First-principles data

crystal	symmetry	method	result
Fe8TaHf3	R3m	r2SCAN meta-GGA	stiffness matrix element C11 307 GPa; stiffness matrix element C12 97.9 GPa; stiffness matrix element C13 88.8 GPa; stiffness matrix element C33 318 GPa; stiffness matrix element C44 95.3 GPa; stiffness matrix element C14 -13.1 GPa
PtNi3Co	P21/m	r2SCAN meta-GGA	stiffness matrix element C44 48.0 GPa; stiffness matrix element C55 65.6 GPa; stiffness matrix element C66 61.2 GPa; stiffness matrix element C15 -38.1 GPa; stiffness matrix element C25 9.6 GPa; stiffness matrix element C35 9.5 GPa
La3YS4	Cmmm	r2SCAN meta-GGA	stiffness matrix element C11 140 GPa; stiffness matrix element C12 28.0 GPa; stiffness matrix element C13 94.4 GPa; stiffness matrix element C22 207 GPa; stiffness matrix element C23 26.6 GPa; stiffness matrix element C33 139 GPa
Hf3CuO	Cmcm	r2SCAN meta-GGA	stiffness matrix element C44 60.7 GPa; stiffness matrix element C55 88.2 GPa; stiffness matrix element C66 111 GPa